When the reaction SiH4(g) + H* → SiH3* + H2(g) (exchange with a surface group; the molecule's Si atom gives one of its own H atoms to the leaving group, and takes the surface's) at a surface Si atom at a step's edge on H-passivated Si(001)-(2×1) with nonrebonded SB step edges (in-plane supercell area 4.73 nm²) is calculated with r²SCAN+rVV10, the length of the newly formed Si-Si bond in the product is 2.35 Å and the r(Si-H), bond formed, in the product geometry is 1.48 Å.

We ran r²SCAN+rVV10 on the reaction SiH2Cl2(g) → SiH2Cl* + Cl* (dissociative adsorption) at the two atoms of one dimer (bare Si and bare Si) on otherwise H-covered Si(001)-2×1, with one P atom in the nearest like top site that isn't bonded to the site (no H on P, 2.36 nm² cell) and found that its length of the newly formed Si-Si bond in the product is 2.33 Å and its r(Cl-Si), bond formed, in the product geometry is 2.08 Å.

When the reaction SiCl2(g) + Cl* → SiCl3* (insertion in a surface bond) at a surface Si atom on Cl/Si(001)-(2×1) with one subsurface Ge atom under the active site (in-plane supercell area 2.36 nm²) is calculated with r²SCAN+rVV10, the length of the newly formed Si-Si bond in the product is 2.36 Å and the r(Si-Cl), bond formed, in the product geometry is 2.05 Å.

When the reaction SiH2Cl2(g) → SiH2Cl* + Cl* (dissociative adsorption) at the two atoms of one dimer (bare Si and bare Si) on H-precovered Si(001)-(2×1), reaction site excepted, with one Sn atom as the nearest non-bonded top-layer neighbour of like type (in-plane supercell area 2.36 nm²) is calculated with r²SCAN+rVV10, the length of the newly formed Si-Si bond in the product is 2.33 Å and the r(Cl-Si), bond formed, in the product geometry is 2.09 Å.

When the reaction SiH2(g) → SiH2* (addition to dangling bonds; the Si atom bridges the two sites) at an atom of a step's edge and the lower terrace's nearest (bare Si and bare C) on otherwise H-passivated 4H-SiC(000-1) surface with bilayer-high steps (in-plane supercell area 2.62 nm²) is calculated with r²SCAN+rVV10, the length of the newly formed Si-Si bond in the product is 2.48 Å and the r(Si-C), bond formed, in the product geometry is 1.93 Å.

When the reaction SiHCl3(g) → SiHCl2* + Cl* (dissociative adsorption) at the two atoms of one dimer (bare Si and bare Si) on H-precovered Si<sub>0.75</sub>Ge<sub>0.25</sub>(001)-(2×1), reaction site excepted (in-plane supercell area 2.41 nm²) is calculated with r²SCAN+rVV10 (remark: one random arrangement of the alloy), the length of the newly formed Si-Si bond in the product is 2.33 Å and the r(Cl-Si), bond formed, in the product geometry is 2.08 Å.

We ran r²SCAN+rVV10 on the reaction Si2H6(g) → SiH3* + SiH3* (dissociative adsorption) at the two atoms of one dimer (bare Si and bare Si) on H-terminated Si(001)-(2×1) apart from the reaction site, with one subsurface Ga atom directly below the reaction site (in-plane supercell area 2.36 nm²) and found that its final-state Si–Si bond length for the shorter of the two newly formed bonds is 2.34 Å and its bond length r(Si–Si) in the reaction product (longer of two bonds created) is 2.34 Å.

We ran r²SCAN+rVV10 on the reaction Si2H6(g) → Si2H5* + H* (dissociative adsorption) at the two atoms of one dimer (bare Si and bare Si) on clean Si(001)-2×1, with one As atom just under the site (2.36 nm² cell) and found that its length of the newly formed Si-Si bond in the product is 2.34 Å and its r(H-Si), bond formed, in the product geometry is 1.49 Å.